{"compound": "Cu2CdO4", "space_group": "I41/a", "system": "-1.5% biaxial strain in the (001) plane", "method": "SCAN0", "theoretical VBM–CBM gap [eV]": 2.7}
{"compound": "triclinic C4H8N10O8", "space_group": "P-1", "system": "at a pressure of 2 GPa", "method": "DD-RSH-CAM", "theoretical VBM–CBM gap [eV]": 5.3}